First-principles data

At the r2SCAN+D3(BJ) level, AlTe (aluminum telluride) (space group #166) shows an energy relative to the R3m structure of 1.87 meV/atom.
At the HSE06 level, Ca2PdNiZn (space group Imm2) (at 20 GPa) shows a volume of 16.7 Å³/atom.
At the LDA level, BaSrPtSi (space group R3m) shows a density of states within about 0.2 eV of the Fermi level of 0.765 states/eV per atom and a mean Fermi velocity of 3.139 10⁵ m/s.
At the HSE06 level, C40 CrSi₂ (space group #180) (under uniaxial strain of +4.5% in the [112̄0] direction) shows a lattice constant a of 4.390 Å, a lattice constant c of 6.218 Å, a density of 5.076 g/cm³, a mean distance to the nearest neighbour of 2.427 Å, a shortest distance from Si to its first shell of neighbours of 2.413 Å and a longest distance from Si to its first shell of neighbours of 2.608 Å. Measurements on CrSi2 (P6222) find a = 4.426, c = 6.375 Å (single crystal, grown from tin flux, composition CrSi1.96). Measurements on unstrained CrSi2 (P6222) find a density of 5 g/cm³ (300 K).